Calculated properties

We ran r2SCAN on r2SCAN+rVV10 geometries on a surface O atom (bonded to 2 Al, and to Al of the adsorbate; accepting an H bond from O; 0.1 Å below the adsorbate-free surface's top heavy atom) beside the adsorbed product of the step O-AlMe(OiPr)* + O3 → O-Al(OiPr)(OOOMe)* (earlier: AlMe2(OiPr) monomer binds at O-H and loses Me as CH4) on hydroxylated α-Al2O3(0001) (15.3 bridging OH/nm²) (adsorbate coverage of 0.73 per nm²) (remark: the product may have lower forms) and found that its ground-state QTAIM charge of O is -1.64 e and its Bader charge of O with the core hole (hole charge included) is -0.92 e.

When a defect pair of Si on the Hf site and Zr on the Hf site in monoclinic HfO2 [P21/c] (defect charge of 0) is calculated with DFT-r2SCAN, the q_Bader(O) for one atom 1.0 Å from the defect center is -1.51 e, the q_Bader(O) for one atom 1.6 Å from the defect center is -1.30 e, the net Bader charge of one oxygen atom located 2.7 Å from the center of the defect, for the lower-valued of 2 kinds of site there is -1.47 e, the Bader charge on a single O atom at 2.7 Å from the defect centre, the higher of 2 distinct values there is -1.28 e, the net Bader charge of one oxygen atom located 2.9 Å from the center of the defect, for the lower-valued of 2 kinds of site there is -1.46 e and the Bader charge on a single O atom at 2.9 Å from the defect centre, the higher of 2 distinct values there is -1.31 e.

When a surface O atom (bonded to H and 2 La, and to Al of the adsorbate; 0.2 Å above the adsorbate-free surface's top heavy atom) beside the adsorbed product of the step O-H* + AlMe3 → O-AlMe2* + CH4 on hydroxylated hexagonal La2O3(0001) with a surface OH concentration of 10.0 × 10¹⁴ cm⁻² (adsorbate coverage of 0.83 per nm²) is calculated with r2SCAN on r2SCAN+rVV10 geometries (remark: one of several forms of this termination; the surface is metastable, as it has a lower form; the product may have lower forms; a little less sure, as it converged slowly), the Bader charge of O with the core hole (hole charge included) is -0.89 e.

We ran r2SCAN on r2SCAN+rVV10 geometries on a surface O atom (bonded to H and Zr; accepting an H bond from O; 0.4 Å above the adsorbate-free surface's top heavy atom) beside intact adsorbed SiH(NMe2)3 on hydroxylated monoclinic ZrO2(-111), with 4.5 bridging OH per nm² (coverage 0.75 per nm²) (remark: a bond of the surface opens) and found that its ground-state QTAIM charge of O is -1.29 e and its Bader charge of O with the core hole (hole charge included) is -0.81 e.

When an O atom (in C6H15O6Si; bonded to 2 O) of the adsorbed product of the step O-Si(OEt)3* + O3 → O-Si(OEt)2(OCHMe-OOOH)* (earlier: Si(OEt)4 binds at O-H and loses OEt as EtOH) on low-cristobalite SiO2 (101) facet terminated by single silanols at 4.9/nm² (adsorbate coverage of 0.61 per nm²) is calculated with r2SCAN on r2SCAN+rVV10 geometries (remark: the product may have lower forms; less sure, as electrons probably drifted into a level that the hole pulls down), the Bader charge of O with the core hole (hole charge included) is 0.03 e and the increase in the adsorbate's Bader electron population with the core hole (an overestimate of the charge transfer) is 0.10.

When a defect pair of Be on the Ga site and Ti on the Ga site in β-Ga2O3 [C2/m] (charge state 0, at two Ga sites coordinated by 4 O at 1.84–1.87 Å and 6 O at 1.94–2.08 Å, respectively) is calculated with DFT-r2SCAN, the q_Bader(O) for one atom 2.9 Å from the defect center is -1.42 e, the average partial charge from Bader analysis of 2 oxygen atoms 3.1 Å away from the defect center is -1.31 e, the q_Bader(Ga) for one atom 3.8 Å from the defect center is 1.91 e, the q_Bader(O) for one atom 3.8 Å from the defect center is -1.31 e, the q_Bader(Ga) for one atom 3.9 Å from the defect center is 1.91 e and the q_Bader(Ga) for one atom 4.1 Å from the defect center is 1.99 e.

When a defect pair of La on the Zr site and Sr on the Hf site in ordered Hf0.5Zr0.5O2 [Pc] (polar orthorhombic phase, Hf and Zr in alternate (001) planes, charge -1, atom: O with 1 O at 1.49 Å, 1 Hf at 2.10 Å, 1 Sr at 2.40 Å, 1 La at 2.53 Å and 1 Zr at 2.56 Å, 2.4 Å from the defect) is calculated with DFT-r2SCAN, the O Bader charge q (ground state) is -0.76 e and the shift in the QTAIM atomic charge of O from its value in the defect-free crystal is 0.56 e.